transition-state theory on r²SCAN+rVV10 (no better than guessing on published processes) predicts that the initial uptake of tricarbonyl(cycloheptatriene)molybdenum after the inhibitor (dimethylamino)trimethylsilane (100 Pa; a layer with a one-molecule gap in each cell wherever it stays) on adsorbate-free Mo(110) against non-crystalline Si3N4 with 4.3 NH2 and 4.3 NH per square nanometre (precursor partial pressure 10 Pa) (remark: this method missed its lab check on sticking probabilities; first steps on ideal surfaces, not a film's selectivity; one patch of a glass that a learned potential made; the slab has a lower form; this approach missed its lab check on selectivity; uptake on Mo(110) may be too high) has a log10 uptake rate on Mo(110) minus log10 uptake rate on Si3N4 at 150 °C of 13.5, a log10 uptake rate on Mo(110) minus log10 uptake rate on Si3N4 at 250 °C of 12.0 and a log10 uptake rate on Mo(110) minus log10 uptake rate on Si3N4 at 350 °C of 11.0.